Computed values

Compound; Space group; System; Theory; Remark; Result; experiment
SrZn2As2; P-3m1; -; PBE+rVV10L; -; volume per atom 23 Å³/atom; -
rutile SnO2; P42/mnm; -; r2SCAN+rVV10; -; calculated minimum direct band gap 1.667 eV; band gap 3.7 eV (rutile, 0 K)
Fe3Co; Cmmm; -; DFT (LDA); -; calculated band gap E_g 0.0 eV; -
Mn2Fe2CoNi3; P4mm; -; MEAM (force field); -; bulk elastic modulus 175 GPa; -
Mn2Te3; R-3c; +1.6% biaxial strain in the (0001) plane, other dimensions held; DFT (LDA); -; total magnetic moment per atom 0.0 μB/atom; -
SbNbSe2Te2; P-6m2; on the lattice of AsNbSe2Te2; PBE+D3(BJ); -; "avg. NN distance r_NN 2.819 Å; mean distance between the antimony site and the 6 closest atoms 3.041 Å"; -
SnIn; Fd-3m; -; DFT-PBEsol; -; ΔE_f 0.0 eV atom⁻¹; -
GeSc2Se2Te2; I-4m2; under uniaxial strain of +2.25% in the [100] direction; DFT-PBE; doubtful: the gap is so narrow that the bands may be inverted; CBM effective mass 0.34 mₑ; -
Sr2HfSnO6; I4/m; -; DFT-PBE; doubtful; direction-averaged hole mass m_h (harmonic mean) 2.025 mₑ; -
Hf2SnSiO8; I-4m2; +3% biaxial strain in the (100) plane; DFT-r2SCAN; -; "lowest zone-center optical phonon frequency (negative if imaginary) -39.95 cm-1; average ε_∞ 4.039; static refractive index n(0) averaged over directions 2.010"; -
TiMo2NiGe8; Pm; -2% biaxial strain in the (010) plane; SevenNet-l3i5 (machine-learned potential); -; volume per atom 16 Å³/atom; -
GeSb2Se2Te2; -; 2D sheet, +1.5% in-plane biaxial strain; DFT-PBE; -; CBM effective mass 0.12 mₑ; -